DFT results

Formula  Space group  Case  Theory  Remark  Result
Pt3Zn  I4/mmm  -  DFT (r2SCAN)  -  density of states within about 0.2 eV of the Fermi level 1.102 states/eV per atom; mean Fermi velocity 2.700 10⁵ m/s
AgZnIn2  Amm2  -  mBEEF  doubtful: it includes the strain energy of another functional's geometry  energy of formation 0.00 eV per atom
Cd2HgZnS4  R3m  +1% [1-100] uniaxial strain  hybrid DFT (HSE06)  -  lowest optical phonon at the zone centre (negative if imaginary) 28.86 cm⁻¹
Cd4SSeTe2  Cm  -  vdW-DF3-opt2  -  volume 31.1 Å³ per atom
Ga2Al  P4/mmm  -  DFT (PBEsol)  -  volume 17.7 Å³ per atom
Zn2SnO4  Imma  -  DFT (r2SCAN)  -  volume 11.7 Å³ per atom
TiNBr  R-3m  -3% [11-20] uniaxial strain  r2SCAN+D3(BJ)  without LO-TO splitting  top optical phonon 636 cm⁻¹
Ca3Mg2Cu2P4  P-3m1  -  DFT (PBEsol)  doubtful: the gap is so narrow that the bands may be inverted  mean electron mass 0.47 electron masses
CaZnAl  P4/nmm  -  DFT (r2SCAN)  -  resistivity at 300 K 22.1 μΩ cm
CaBi  P63/mmc  +1.6% biaxial strain parallel to (0001), zero out-of-plane strain  hybrid DFT (HSE06)  -  mean in-plane stress, positive in tension 1.359 GPa
In4N2PAs  I-4  biaxially strained by -1.5% in the (001) plane  DFT (r2SCAN)  -  lattice constant a 5.446 Å; lattice constant c 10.96 Å; density 6.061 g/cm³; mean distance to the nearest neighbour 2.283 Å; shortest distance from In to its first shell of neighbours 2.188 Å; longest distance from In to its first shell of neighbours 2.192 Å
Cu2NiO2  R-3m  -  HISS  doubtful: it relaxed to a cell whose proportions differ from the given one's by over 8%  volume 9.9 Å³ per atom
CdZn2SeTe2  P2  +2.4% [010] uniaxial strain  Stillinger-Weber (force field)  doubtful: it relaxed to a cell whose proportions differ from the given one's by over 8%  lowest optical phonon at the zone centre (negative if imaginary) -27.73 cm⁻¹
IrRhZnAl  F-43m  -  DFT (LDA)  -  calculated band gap 0.00 eV
Ni2B  I4/mcm  pressure: 8 GPa  PET-OMat-S (machine-learned potential)  -  lowest optical phonon at the zone centre (negative if imaginary) 140.2 cm⁻¹
Ga2AlNP2  Imm2  pressure: 8 GPa  AK13  -  calculated band gap 1.24 eV